When Ag2Pd3Se4 (P21/c) is calculated with r2SCAN+rVV10, the K0 is 81 GPa.
When NiMnI4 (No. 166) is calculated with r2SCAN+rVV10, the largest site-resolved magnetic moment is 4.53 μ_B, the Js is 0.19 T and the energy change from FM to the most stable non-FM ordering is -6 meV per magnetic atom.
When KCaO3(O2)2 (No. 5) is calculated with r2SCAN, the volume per atom is 15.2 Å3/atom.
We ran r2SCAN on Ti2ReNi (No. 225) and found that its largest site-resolved magnetic moment is 0.48 μ_B, its Js is 0.00 T, its Fermi-level spin polarization magnitude is 0.0 % and its energy change from FM to the most stable non-FM ordering is -10 meV per magnetic atom.